DFT results

Crystal; Case; Functional; Length of the shortest Ni–OH bond [angstrom]; max. nickel–hydroxide bond length r(Ni–OH) [angstrom]; r_min(Ni–O_water) [angstrom]; Maximum Ni–O(water) bond length [angstrom]
[Ni(OH)3(H2O)3] in water; octahedral, doublet; B3LYP-D4/C-PCM with no outer waters; 1.854; 1.866; 2.013; 2.194